Simulation summary

Compound, Space group, Case, Theory, Remark, Highest phonon wavenumber at q = 0 (without LO–TO splitting) [cm⁻¹]
YAgGe2S4, "P2/m, No. 10", -, PET-OMat-S (machine-learned potential), without LO-TO splitting, 279
Ga4NP2As, "Pm, No. 6", -, GFN1-xTB (tight binding), without LO-TO splitting, 375
RbAuS, "Cmcm, No. 63", -, DFT (PBEsol), without LO-TO splitting, 330
CuGeSbTe, "R3m, No. 160", at the lattice parameters of CuGeAsTe, r2SCAN meta-GGA, without LO-TO splitting, 271
InGeTe2, "R-3m, No. 166", "ε_biax = +3% in the (0001) plane, all other strains zero", PET-OMAD-S (machine-learned potential), without LO-TO splitting, 137
Ga2AlNP2, "Imm2, No. 44", pressurized to 2 GPa, DFT (PBEsol), without LO-TO splitting, 550
AlInGa2As3Sb, "Amm2, No. 38", -, r2SCAN meta-GGA, without LO-TO splitting, 324
CuZn2GaTe4, "I-42m, No. 121", -, r2SCAN meta-GGA, without LO-TO splitting, 200
Fr2NaScBr2Cl4, "I4/mmm, No. 139", -, DFT (PBEsol), without LO-TO splitting, 293
CsLuRuH6, "F-43m, No. 216", -, r2SCAN meta-GGA, without LO-TO splitting, 1753
Ti3MoNi2, "P4/mmm, No. 123", -, PET-OMat-S (machine-learned potential), without LO-TO splitting, 287
Ni2B, "I4/mcm, No. 140", -, r2SCAN meta-GGA, without LO-TO splitting, 497